DFT results

orthorhombic InAl3AsSb3 in Amm2, no. 38 by TM => theoretical band gap 0.6 eV
monoclinic beryllium diphosphide in P21/c, no. 14, +1% biaxial (010) strain at constant perpendicular cell length by GLLB-SC => mh* (harmonic average over directions) 0.457 m_0
NaGaTe2 in I4/mcm by PBEsol => bulk modulus K 26 GPa
monoclinic CsRbK4Cl6 in C2/m, no. 12 by HSE06 => theoretical density 2.352 g/cm³, mean nearest-neighbour distance 3.212 angstrom, a-axis length 24.00 angstrom, unit cell dimension b 4.597 angstrom, unit-cell parameter c 7.973 angstrom, conventional unit cell angle β 109.4 °